First-principles data

* bond cleavage in CH3NCH* yielding CH2NCH* + H* on ε-TaN(10-11) terminated by N atoms: optB88-vdW//rev-vdW-DF2 (remark: the same calculation in rev-vdW-DF2 missed its lab check) activation energy from the adsorbed reactant 1.29 eV
* Al atom inserted into amorphous Na2Si2O5, most stable site in each amorphous cell, cell-averaged: DD-PBE0 on r²SCAN geometries (remark: not checked against measurements; a learned potential made the glass; charge or spin leaves the guest in some cells; a charge between them is left out, as it didn't stay on the guest) (0/+3) transition level above the valence band 6.09 eV
* reduced-density amorphous InGaZnO4 (ρ = 5.24 g cm⁻³), O atom (bonded to 1 Ga and 2 Zn; 3.16 Å from the defect) at interstitial H (charge -1; as H on metal; nearest metals In at 1.9 Å, In at 2.1 Å, Ga at 3.1 Å, Ga at 3.1 Å and Zn at 3.4 Å): LAK on r²SCAN geometries (remark: such values missed their lab check; a learned potential made the glass; usually not the lowest form at this charge) oxygen-17 quadrupolar coupling C_Q 4.29 MHz
* platinum adatom on a free-standing trigonal-prismatic (2H) MoS2 monolayer: r²SCAN+rVV10 (remark: not checked against measurements) ΔHf(q = 0) vs fcc Pt 2.99 eV
* acac adsorbed on Ru(10-11), acac: acetylacetonate: RPBE//rev-vdW-DF2 (remark: the same calculation in rev-vdW-DF2 missed its lab check) energy of formation from CH4(g), H2O(g) and H2(g) 5.75 eV
* amorphous SiO2 with 4.1 Si-CH3 groups/nm², N atom (in a molecule with no bond to the surface; bonded to H, N and C; donating an H bond to O) of intact adsorbed benzotriazole, coverage 0.69 × 10¹⁴ cm⁻²: HSE06 ΔSCF on r²SCAN+rVV10 geometries (remark: its lab check passed, but had no case like this; one small patch, and a learned potential made the glass) N 1s core-electron binding energy (CEBE) from the adsorbate-free substrate's vacuum level on a scale anchored to one measured line 405.47 eV
* second intermediate in the aqueous cleavage of the Si-Ge bond of SiH(GeH3)F-GeH3 (a cluster model of SiGe) by water, 3 further explicit waters, in pure water, associative path; at this point: with the bond broken and a new group on the center: ωB97M-V/SMD//B3LYP-D4 IAO net charge q(Si) of the central atom 1.31 e, net atomic charge of the leaving Ge from IAO population analysis -0.33 e, Wiberg bond order of the new Si–O bond 0.77
* hydroxylated monoclinic ZrO2(-111) (bridging OH density 4.5 nm⁻²), band of the bend of OH bonded to two Zr (the higher in wavenumber of 2 such; 6 modes per cell), lateral cell size 1.3 nm²: DFT-PBEsol (remark: not checked against measurements) IR band intensity per simulation cell (electric field along the surface normal) 85 km/mol
* hydrogen-terminated silicon (110) with one Si-H bond per top-layer atom, etch step Cl2(g) → Cl (on a further H) + Cl (on the site's own Si and its neighbour Si), with the surface's Si-Si (the named bond) and Si-H parted, which frees HCl (the first reaction of Cl2 near the Si-Si chain bond of (*Si)(*SiH)SiCl2; once the site has reacted with 1 HCl), periodic slab with a lateral area of 1.25 nm²: r²SCAN+rVV10 (remark: this method missed its lab check on barriers; another bond may react more easily) activation energy from the adsorbed state 0.42 eV, transition-state energy relative to the separated reactants 0.16 eV, ΔE‡_rev 0.90 eV, overall activation energy (maximum energy increase from any state to any subsequent state) 0.42 eV
* intermediate 1 in the scission of the Ge-Sn bond of GeSn (cluster model Ge(OH)3-SnH3) by HF in an aqueous medium, 3 further explicit waters, etchant at 1 mol/L, associative path; at this point: adduct: ωB97M-V/SMD//B3LYP-D4 Wiberg bond index of the Ge–Sn bond to the leaving group 0.88, IAO net charge q(Ge) of the central atom 1.28 e, net atomic charge of the leaving Sn from IAO population analysis 0.55 e, Wiberg bond order of the new Ge–F bond 0.39
* bare Rh(111), N atom (bonded to 3 C, and to Rh of the surface) of intact adsorbed NMe3, coverage 1.01 per nm²: RPBE ΔSCF on r²SCAN+rVV10 geometries (remark: not checked against measurements) core-level N 1s binding-energy shift (relative to N bonded to 3 C in gaseous NMe3, after adding the adsorbate-free surface's work function) 0.35 eV
* bond-breaking step that turns adsorbed AlH(CH3)F into adsorbed Al(CH3)F plus hydrogen adatom on Al/Ir-terminated IrAl(110): RPBE//rev-vdW-DF2 (remark: no saddle was found on the path) barrier along the proposed path, relative to the gas-phase reactant -2.29 eV
* monoclinic (P21/c) ZrO2 with Y on 12.5% of the cation sites, Si on 6.25% of the cation sites and compensating vacancies on 3.12% of the O sites, stress-free, one quasi-random Zr26Y4Si2O62 cell: DFT-PBEsol (remark: not checked against measurements; the monoclinic phase is strongly distorted) computed band gap (counting any defect levels) 3.79 eV
* H diffusion into the Cu(111) surface, hydrogen coverage 2.0 nm⁻², from the most favorable site at most 2.15 Å beneath the surface to the most favorable one 2.15–4.3 Å beneath it, neglecting quantum tunneling: rev-vdW-DF2 + harmonic transition-state theory log₁₀[k(200 °C)/s⁻¹] 8.7, log₁₀[k(300 °C)/s⁻¹] 9.4, log₁₀[k(400 °C)/s⁻¹] 9.9
* IrSi (iridium monosilicide) [Pnma, #62], interstitial oxygen (O(i)) diffusion: PBEsol on rescaled r²SCAN geometries (remark: not checked against measurements; one hop wasn't confirmed by a DFT saddle, so a barrier may be higher) migration barrier for 3D diffusion without ZPE correction 1.26 eV, Em for 3D diffusion (incl. r2SCAN ZPE) 1.22 eV
* Al(CH3)2ClI(ads) → Al(CH3)ClI(ads) + CH3(ads) on γ-TiAl(110) with Al termination: rev-vdW-DF2 breaking Al-C bond distance at the TS 3.10 angstrom, magnitude of the imaginary frequency at the transition state in the rigid-slab approximation 83 cm-1, net adsorbate charge at the transition state from Bader analysis -0.93 e, ΔZPE‡ (forward) -0.03 eV